Compound, Case, Method, Remark, Result
reaction Ru(C6H6)(tmm)* → Ru(cyclo[CCHCHCHCHCH])(tmm)* + H* on Ru(0001) precovered with 10.1 H per nm², "1.59 nm² cell, tmm: trimethylenemethane", RPBE//rev-vdW-DF2, "the barrier may be too high, as the path starts above the reactants' lowest state; the search may have missed a lower arrangement of the layer; the reactant is unbound in this method, so this means little", barrier height from the adsorbed reactant to the transition state 0.50 eV
the reaction HCl* → Cl* + H* on Al-terminated Al3Ta(110) precovered with 9.3 C per nm², 1.4 nm² cell, r2SCAN+rVV10//rev-vdW-DF2, "the same calculation in rev-vdW-DF2 missed its lab check on clean surfaces' barriers; the surface itself rearranges; an adsorbed state may be short-lived; the layer has a lower arrangement that the search missed; the barrier may be far too high, as the path may not begin at the reactant's lowest pose; the layer rearranges into a higher form than its reference, and a lower one may exist; the search may have missed a lower arrangement of the layer; may include a further rebuilding of the surface", barrier height from the adsorbed reactant to the transition state 0.33 eV
adsorbed AlHI2 → adsorbed AlI2 + adsorbed H on θ-CuAl2(101) with Al/Cu termination, -, rev-vdW-DF2, this method missed its lab check, "barrier height from the adsorbed reactant to the transition state 0.27 eV; E_a,app (from the gas-phase reactant) -1.49 eV"
surface reaction cyclo[CH(SiI2)CHCHCHCH]* → (C5H5)* + SiI2* over the Si-terminated (110) plane of Mo5Si3, -, r2SCAN+rVV10//rev-vdW-DF2, the same calculation in rev-vdW-DF2 missed its lab check, barrier height from the adsorbed reactant to the transition state 1.00 eV
"SiH3Cl* → SiH2Cl* + H* on Co-precovered, Si-terminated CoSi2(111) (5.4 Co/nm²)", surface cell area 1.12 nm², optB88-vdW//rev-vdW-DF2, the same calculation in rev-vdW-DF2 missed its lab check on clean surfaces' barriers; an adsorbed state may be short-lived; it may split as it lands; DFT didn't follow the whole path; the top lies below the separated reactants or products, barrier height from the adsorbed reactant to the transition state -0.01 eV
reaction Hf(N(CH3)2)4(NH2)* → Hf(N(CH3)2)4(NH)* + H* on Hf/N-terminated HfN(100), -, RPBE//rev-vdW-DF2, -, barrier height from the adsorbed reactant to the transition state 1.25 eV
"Cl–H bond cleavage in adsorbed HCl, leaving Cl* and H*, on RuAl(110) with mixed Al/Ru termination", -, rev-vdW-DF2, this method missed its lab check; the saddle is mainly another motion than the bond's breaking, "barrier height from the adsorbed reactant to the transition state 0.01 eV; E_a,app (from the gas-phase reactant) -0.40 eV"
CCHCO* dissociation into CHC* and CO* on Pt(111), -, RPBE//rev-vdW-DF2, -, barrier height from the adsorbed reactant to the transition state 0.89 eV
the reaction Ni(tmeda)(C2H5)Cl* → Ni(tmeda)(C2H4)Cl* + H* on Al-terminated NiAl(100), tmeda: tetramethylethylenediamine, RPBE//rev-vdW-DF2, "a bond is so stretched that an adsorbate may be little more than its pieces; a pose with a barely broken bond is lower; the path may rise further; only an estimate, as no saddle converged; the top lies below the separated reactants or products", barrier height from the adsorbed reactant to the transition state -0.10 eV
cleavage of Si2Cl6* to 2 SiCl3* on Si-terminated NbSi2(10-12) at 3.3 N(CH3)2 nm⁻² precoverage, surface cell area 1.53 nm², optB88-vdW//rev-vdW-DF2, "the same calculation in rev-vdW-DF2 missed its lab check on clean surfaces' barriers; an adsorbed state may be short-lived; the surface itself rearranges; the layer rearranges into a higher form than its reference, and a lower one may exist; the search may have missed a lower arrangement of the layer; a lower path, on which other bonds change too, may exist; only an estimate, as no saddle converged", barrier height from the adsorbed reactant to the transition state 1.97 eV
elementary step SiF3N(CH3)2* → SiF2N(CH3)2* + F* on the Si-terminated (210) surface of HfSi (cell with b < c < a), -, r2SCAN+rVV10//rev-vdW-DF2, "the same calculation in rev-vdW-DF2 missed its lab check; the barrier may be too low, as DFT didn't follow the whole path; DFT didn't follow the whole path", "barrier height from the adsorbed reactant to the transition state 0.31 eV; E_a,app (from the gas-phase reactant) -0.74 eV"
dissociation of adsorbed CH3C(CH3)NCCH3 into adsorbed CH3C(CH3)N and CH3C on the Al-terminated Ni2Al3(10-11) surface, -, RPBE//rev-vdW-DF2, -, barrier height from the adsorbed reactant to the transition state 1.14 eV
the reaction Ni(CH2CHCH2)(Cp)* → Ni(CH2CCH2)(Cp)* + H* on Si-terminated NiSi2(111) precovered with 5.2 H per nm², 1.15 nm² cell, RPBE//rev-vdW-DF2, the saddle is mainly another motion than the bond's breaking, "barrier height from the adsorbed reactant to the transition state 1.35 eV; E_a,app (from the gas-phase reactant) 1.18 eV"
ScBr3* dissociation to ScBr2* and Br* on the Al/Sc-terminated Al3Sc(111) surface at a preadsorbed CH3CH(CH2)CH3 coverage of 3.4 nm⁻², surface cell area 1.16 nm², RPBE//rev-vdW-DF2, "the layer rearranges into a higher form than its reference, and a lower one may exist; the barrier may be too high, as the path starts above the reactants' lowest state; the saddle has no imaginary mode on a rigid slab; the reactant is unbound in this method, so this means little", barrier height from the adsorbed reactant to the transition state 0.61 eV
surface step SiCl3* → SiCl2* + Cl* on the Ni termination of δ-Ni2Si(100) (cell axes b < a < c) covered beforehand with 5.7 SiCl per nm², surface cell area 1.05 nm², rev-vdW-DF2, "this method missed its lab check on clean surfaces' barriers; the layer rearranges into a higher form than its reference, and a lower one may exist", "barrier height from the adsorbed reactant to the transition state 0.10 eV; reverse activation barrier from the separately adsorbed products 0.55 eV; E_TS(covered) − E_TS(clean), both relative to the gas phase 1.08 eV"
Al(CH3)2ClI* → Al(CH3)2I* + Cl* step on Al-terminated D0₂₃-ZrAl3(110), -, rev-vdW-DF2, this method missed its lab check, barrier height from the adsorbed reactant to the transition state 0.56 eV